Formula	Space group	Case	Functional	Remark	Result
trigonal Sn₂ZrO₆	P-31m, no. 162	at 600 K	DFT (r2SCAN)	-	lattice thermal conductivity within one 100 nm grain (a) 5.7 W/(m K); lattice thermal conductivity within one 100 nm grain (b) 5.7 W/(m K); lattice thermal conductivity within one 100 nm grain (c) 5.2 W/(m K)
B2 AlIr	Pm-3m, no. 221	-	PBEsol with spin–orbit coupling	-	resistivity at 300 K 4.6 μΩ cm
cubic RhAsTe	P2₁3, no. 198	-	DFT (r2SCAN)	-	electronic permittivity 21.9; ionic permittivity 4.87; refractive index 4.68; birefringence 0.000; reflectance below the gap 0.420; electronic polarisability 12.5 Å³ per formula unit
orthorhombic Zr₂SeS₃	Pmn2₁, no. 31	conduction-band electrons	r2SCAN with spin–orbit coupling	The undoped crystal's own electrons and holes change the coefficient by 10 μV/K or more up to 10¹⁸ per cm³ at 900 K, and the second set's often at heavier doping and lower temperature too. Those values hang on the gap, and on giving electrons and holes the same relaxation time. r2SCAN usually makes a gap too narrow. HSE06 gives these bands a gap of 1.45 eV	highest power factor over relaxation time (300 K) 27 ×10¹⁰ W/(m K² s); highest power factor over relaxation time (600 K) 69 ×10¹⁰ W/(m K² s); highest power factor over relaxation time (900 K) 100 ×10¹⁰ W/(m K² s)